DFT results

Calculations on cubic CsAgMoS4 (cesium silver molybdenum sulfide) in F-43m with PET-OMat-S (machine-learned potential) yield a lowest optical phonon at the zone centre (negative if imaginary) of -73.00 cm⁻¹.
With r²SCAN, we obtain for CdZnO2 in R3m a lowest optical phonon at the zone centre (negative if imaginary) of 26.94 cm⁻¹.
Calculations on 1T-TiSe2 in P-3m1 (+1% biaxial strain in the (0001) plane) with r²SCAN+D3(BJ) yield a lowest optical phonon at the zone centre (negative if imaginary) of 140.9 cm⁻¹.
Calculations on rhombohedral Li1 O3 Sb1 in R-3 (on the lattice of LiBiO3) with r²SCAN yield a lowest optical phonon at the zone centre (negative if imaginary) of 138.1 cm⁻¹, a mean electronic relative permittivity of 3.468, a long-wavelength refractive index (mean over directions) of 1.862 and a birefringence (extraordinary less ordinary index) of -0.249.
Calculations on TiAl in Cmmm (on the lattice of MoAl) with PET-OMAD-S (machine-learned potential) yield a lowest optical phonon at the zone centre (negative if imaginary) of 158.2 cm⁻¹.
Calculations on zinc-blende AlP in F-43m (+3% biaxial strain in the (111) plane) with GGA-PBEsol yield a lowest optical phonon at the zone centre (negative if imaginary) of 405.3 cm⁻¹, a mean electronic relative permittivity of 8.466, a long-wavelength refractive index (mean over directions) of 2.910 and a birefringence (extraordinary less ordinary index) of -0.053. In experiments on unstrained AlP (zinc-blende, F-43m), the electronic permittivity is 7.5. In experiments on unstrained AlP (zincblende, F-43m), the refractive index is 3 (300 K).
With GFN1-xTB (tight binding), we obtain for trigonal Ge1 Si1 in P-3m1 (+1.5% biaxial strain in the (0001) plane) a lowest optical phonon at the zone centre (negative if imaginary) of 42.20 cm⁻¹.
Calculations on a freestanding sheet of AuAlSe2 (gold aluminum selenide) (+0.75% biaxial strain in its plane) with MACE-MPA-0 (machine-learned potential) (remark: doubtful: it relaxed to a cell whose proportions differ from the given one's by over 8%) yield a lowest optical phonon at the zone centre (negative if imaginary) of 51.59 cm⁻¹.
With GGA-PBEsol, we obtain for rhombohedral Al4C3 (+3% uniaxial strain along [0001], other dimensions held) a lowest optical phonon at the zone centre (negative if imaginary) of 166.6 cm⁻¹.
With PET-OMat-S (machine-learned potential), we obtain for LaYRu6Si4 in Pmmm a lowest optical phonon at the zone centre (negative if imaginary) of 25.90 cm⁻¹.
Calculations on hexagonal Cu1 S3 Se1 Te1 Y3 in P-6 with GGA-PBEsol yield a lowest optical phonon at the zone centre (negative if imaginary) of 10.15 cm⁻¹.
With GGA-PBEsol, we obtain for rhombohedral Ba2 Cl1 P1 in R-3m (+3% biaxial strain in the (10-10) plane, other dimensions held) a lowest optical phonon at the zone centre (negative if imaginary) of 60.79 cm⁻¹.
Calculations on α-Ti in P63/mmc (+2.25% uniaxial strain along [0001], other dimensions held) with GFN1-xTB (tight binding) yield a lowest optical phonon at the zone centre (negative if imaginary) of 145.8 cm⁻¹.
With PET-MAD-S 1.6 (machine-learned potential), we obtain for tetragonal K2Na3I5 (potassium sodium iodide) in I4/mmm a lowest optical phonon at the zone centre (negative if imaginary) of 23.92 cm⁻¹.
With EAM (force field), we obtain for hexagonal Ag-Al compound AgAl in P-6m2 (+2.4% biaxial strain in the (0001) plane, other dimensions held) (remark: doubtful: it relaxed to a cell whose proportions differ from the given one's by over 8%) a lowest optical phonon at the zone centre (negative if imaginary) of 56.64 cm⁻¹.
Calculations on rutile NbO2 in P42/mnm with MACE-MPA-0 (machine-learned potential) yield a lowest optical phonon at the zone centre (negative if imaginary) of 98.72 cm⁻¹.
With GGA-PBEsol, we obtain for hcp Mg in P63/mmc (+3% biaxial strain in the (10-10) plane, other dimensions held) a lowest optical phonon at the zone centre (negative if imaginary) of 115.8 cm⁻¹.
With EAM (force field), we obtain for CoNiAl2 in P4/mmm (at 3 GPa) a lowest optical phonon at the zone centre (negative if imaginary) of 177.6 cm⁻¹.
Calculations on W3MoO12 in Pmm2 with PET-OMat-S (machine-learned potential) yield a lowest optical phonon at the zone centre (negative if imaginary) of -82.88 cm⁻¹.
With PET-OMat-S (machine-learned potential), we obtain for hexagonal TiO2 (titanium oxide) in P6222 (on the lattice of GeO2) a lowest optical phonon at the zone centre (negative if imaginary) of -199.3 cm⁻¹.
Calculations on orthorhombic Ta3As5 (tantalum arsenide) in Pmmm with PET-OMat-S (machine-learned potential) yield a lowest optical phonon at the zone centre (negative if imaginary) of -82.68 cm⁻¹.
With PET-OMat-S (machine-learned potential), we obtain for orthorhombic Nb-Ta-W compound NbTaW2 in Cmm2 a lowest optical phonon at the zone centre (negative if imaginary) of 81.69 cm⁻¹.
Calculations on CuBr in Pa-3 (at 4 GPa) with GGA-PBE yield a lowest optical phonon at the zone centre (negative if imaginary) of 50.01 cm⁻¹.
Calculations on orthorhombic Mg2Zn3O5 (magnesium zinc oxide) in Imm2 with rigid-ion Morse (force field) yield a lowest optical phonon at the zone centre (negative if imaginary) of 79.44 cm⁻¹.
With PET-OMat-S (machine-learned potential), we obtain for W4Pt3 in I4mm a lowest optical phonon at the zone centre (negative if imaginary) of 34.64 cm⁻¹.
With CHGNet 0.3.0+D3(BJ) (machine-learned potential), we obtain for trigonal S1 Se1 W1 in P-3m1 (-0.75% uniaxial strain along [11-20]) a lowest optical phonon at the zone centre (negative if imaginary) of 18.76 cm⁻¹.
Calculations on In4Al2NSb5 in P3m1 with SevenNet-0 (machine-learned potential) yield a lowest optical phonon at the zone centre (negative if imaginary) of -255.4 cm⁻¹.
Calculations on a freestanding sheet of Si with PET-OMAD-S (machine-learned potential) yield a lowest optical phonon at the zone centre (negative if imaginary) of -46.27 cm⁻¹.
Calculations on AgNbO2S in Ima2 with SevenNet-l3i5 (machine-learned potential) yield a lowest optical phonon at the zone centre (negative if imaginary) of 23.64 cm⁻¹.
With PBE+D3(BJ), we obtain for MgZnCl4 in P2/m a lowest optical phonon at the zone centre (negative if imaginary) of 90.17 cm⁻¹, a mean electronic relative permittivity of 3.213 and a long-wavelength refractive index (mean over directions) of 1.793.
Calculations on trigonal S1 Se3 Zr2 in P3m1 with GFN1-xTB (tight binding) (remark: doubtful: it relaxed to a cell whose proportions differ from the given one's by over 8%) yield a lowest optical phonon at the zone centre (negative if imaginary) of 23.98 cm⁻¹.
With SevenNet-l3i5 (machine-learned potential), we obtain for tetragonal AlIn2GaAs4 (aluminum indium gallium arsenide) in P-42m (+1.6% uniaxial strain along [001]) a lowest optical phonon at the zone centre (negative if imaginary) of 54.63 cm⁻¹.